formula	case	method	remark	result
bare (10-10) face of AlN	Cl atom (bonded to Si, and to Al of the surface; one of 2 alike) of intact adsorbed SiH2Cl2, adsorbed at an areal density of 1.08/nm²	HSE06 ΔSCF on r2SCAN+rVV10 geometries	not checked against measurements; at best metastable, as a reacted form is lower	ΔEB(Cl 2p3/2) relative to Si-bonded Cl in SiH2Cl2 gas 0.04 eV
bare (110) face of RuAl	Cl atom (bonded to Nb) of intact adsorbed NbCl5, adsorbed at an areal density of 1.00/nm²	r2SCAN ΔSCF on r2SCAN+rVV10 geometries	not checked against measurements; at best metastable, as a reacted form is lower; a charge-transfer final state, so the main line may lie higher	Cl 2p3/2 CLS w.r.t. Nb-bound Cl in NbCl5(g) (heavy-neighbour distance 2.27 Å, adsorbate-free surface WF added) -4.12 eV; final-state (screening) part of the Cl 2p3/2 shift (relative to Cl bonded to Nb in gaseous NbCl5, 2.27 Å from its heavy neighbour, after adding the adsorbate-free surface's work function) -2.02 eV